First-principles data

DFT-r2SCAN predicts that wurtzite GaN alloyed with Sb at 25% of the cation sites (zero stress, one Ga36Sb12N48 special quasirandom structure (SQS)) (remark: not checked against measurements) has an ε⊥^S (static, E ⊥ c) of 21.97 and a static dielectric constant along c at fixed strain of 18.38. ωB97M-V//r2SCAN+rVV10 gives the reaction O-H* + Hf(NMe2)4 → O-Hf(NMe2)3* + HNMe2 (Hf(NMe2)4 = tetrakis(dimethylamido)hafnium) at a full inhibitor layer of methoxytrimethylsilane (bound by SiMe3(OMe) + H* → SiC3H9* + CH4O; 2.5 per nm²), less one molecule per cell, on a-HfO2 with a surface OH coverage of 6.7 per nm² (supercell area of 1.19 nm²) (remark: not checked against measurements; one patch of a glass that a learned potential made) a ΔE, separated reactants → adsorbed products of -2.07 eV and an overall energy change of reaction from isolated reactants to isolated products of -1.66 eV. RPBE on rescaled r2SCAN geometries gives a freestanding 0.43 nm thick membrane with (100) surface orientation, made of Mo3Al (Pm-3n) (3 atomic planes, Al/Mo termination top and bottom) (remark: functionals differ widely on its moments) a density of states at the Fermi level of 1.30 states/(eV atom). harmonic transition-state theory on RPBE//rev-vdW-DF2 gives (CH3)2NNH2* dissociation to CH3N(CH2)NH2* + H* on CH2CHCHCH2/Mo(110) with 1.8 CH2CHCHCH2 species/nm² (A = 1.12 nm²) (remark: any barrier to entering the layer is left out; may be too fast, as any rise to the separated fragments isn't counted) a log10 of the reactive sticking probability at 300 °C, assuming no blocking by the layer of -8.0. HSE06 on r2SCAN+rVV10 geometries predicts that t-Hf0.5Zr0.5O2 (space group P42/nmc) co-doped with 3.12% La and 3.12% Ga on cation sites plus 1.56% compensating V_O per O site (zero stress, one Hf15Zr15LaGaO63 special quasirandom structure (SQS)) (remark: not checked against measurements) has a highest occupied state relative to that of the ferroelectric Pca2_1 phase (anion alignment) of -0.03 eV and a ΔEC relative to the polar Pca21 phase (aligned at the anions) of 0.59 eV. r2SCAN+rVV10 gives polar orthorhombic (Pca21) HfO2 with Ce on 12.5% of the cation sites, with the dopants filling adjacent cation planes in turn, normal to the polar phase's a axis (stress-free, Hf28Ce4O64 cell, single domain, axis 1 the long one and 3 along the polarization as counted from fluorite) (remark: not checked against measurements) an elastic stiffness C44 of 93 GPa, an elastic stiffness C55 of 91 GPa and an elastic stiffness C66 of 127 GPa. harmonic transition-state theory on RPBE//rev-vdW-DF2 predicts that the reaction TaF5* + H* → TaF4* + HF* on Si-terminated TaSi2(10-12) (remark: the barrier may be too low, as DFT didn't follow the whole path) has a log10(kf/s⁻¹) at 200 °C, per site at unit coverages of -3.9, a log10(kf/s⁻¹) at 300 °C, per site at unit coverages of -1.0, a log10(kf/s⁻¹) at 400 °C, per site at unit coverages of 1.1 and a log10 kb (s⁻¹ per site, unit coverages) at 300 °C of 5.6. PBEsol on r2SCAN+rVV10 geometries predicts that a slab model of the monoclinic ZrO2 (-111) surface (P21/c, free-standing, 5 cation layers) (adsorbate density 4 H2O/44 Å² on each face) (remark: not checked against measurements; some molecules are loosely bound and turn easily; sensitive to the arrangement of H) has an absolute vacuum-level difference between the two surfaces of 0.00 eV. DFT-r2SCAN gives the (N_Se–H_i) defect complex in 2H-WSe2 (2H polytype, at the measured lattice, charge 0, C3v symmetry, local vibrational mode: the 4th highest of 5, 2-fold degenerate) a fractional contribution of the defect's nitrogen atom to the kinetic energy of the mode of 0.87 and a fractional contribution of the defect's hydrogen atom to the kinetic energy of the mode of 0.09. r2SCAN + T-matrix and Boltzmann transport gives Ge on Si's site in beta-Si3N4 (P63/m) (charge -2, Ge relaxed off the site, like an interstitial beside a vacancy, no free-carrier scattering, averaged over directions) (remark: this method missed its lab check on dopants that give free carriers; the defect's scattering is probably a little low; may not be converged in the phonon mesh; rough, as it's largely extrapolated to long waves; this method makes the pure crystal's conductivity far too high) a phonon thermal conductivity at 300 K and a defect density of 1 × 10²¹ cm⁻³ of 30.3 W/mK. rev-vdW-DF2 gives the reaction Al(acac)* → Al* + acac* on Rh(111) (acac: acetylacetonate) (remark: this method puts whole depositions too far uphill) a surface reaction energy ΔE, each adsorbate in its own cell of 1.24 eV. r2SCAN with spin–orbit coupling + Boltzmann transport with a constant mean free path predicts that Ir6Sn5B2 (P-62m) (r2SCAN structure) (remark: the same calculation in r2SCAN missed its lab check) has an apparent charge-carrier density from the modulus of the mean Hall constant at 295 K of 3.03 ×10²² cm⁻³ and a Hall mobility at 295 K divided by the mean free path in nm of 0.649 cm2/V·s. LAK on r2SCAN geometries predicts that an In atom (bonded to 5 O at 2.09 to 2.23 Å) in amorphous In-Ga-Zn-O (In:Ga:Zn = 3:1:2) (pristine structure from quench run 1) (remark: such values missed their lab check, which had only other elements; a learned potential made the glass) has a C_Q (e²qQ/h) of ¹¹⁵In of 269 MHz. DFT-r2SCAN gives a Zn atom (bonded to 4 O; 2.48 Å from the defect) at interstitial H (charge -1; as H on metal; nearest metals Zn at 1.7 Å, Zn at 1.8 Å, Zn at 2.5 Å, Zn at 2.6 Å and Zn at 3.0 Å) in amorphous In-Zn oxide (In:Zn = 1:3) (remark: not checked against measurements; a learned potential made the glass; usually not the lowest form at this charge; includes a lasting rearrangement of the glass; without the cell's charged background, about 0.2 eV higher per unit of positive charge; with the core hole its sign may differ) an initial-state ΔBE(Zn 1s) vs. the Zn mean in the defect-free film of 0.05 eV and an initial-state contribution to the Zn 1s binding energy shift, referenced to the same atom with no defect present of 0.08 eV. ωB97M-V//ωB97X-D3(BJ) predicts that gas-phase ligand exchange between Co(acac)2 and AlH3 to give CoH(acac) and AlH2(acac) (acac: acetylacetonate) (remark: not checked against measurements) has a ΔHr(T = 298 K) of -69.1 kJ/mol, a Gibbs free energy of reaction at 100 °C and 1 bar of -82.7 kJ/mol, a Gibbs free energy of reaction at 200 °C and 1 bar of -87.2 kJ/mol, a Gibbs free energy of reaction at 300 °C and 1 bar of -91.8 kJ/mol and a Gibbs free energy of reaction at 400 °C and 1 bar of -96.6 kJ/mol. PW6B95-D3(BJ)//ωB97X-D3(BJ) predicts that an intermediate of the gas-phase ligand exchange Rh(cod)Cp + AlCl3 → Rh(cod)Cl + AlCpCl2 (singlet, with both the old and the new bonds; cod: 1,5-cyclooctadiene) (remark: not checked against measurements) has a relative enthalpy at 298 K (vs. separated reactants) of -51.8 kJ/mol.